Formula, Symmetry, Functional, Formation energy per hydrogen atom in the random phase approximation [eV]
LiHf2H6, "I4/mmm, no. 139", derived from the RPA on formation and cohesion (on r²SCAN's orbitals), -0.627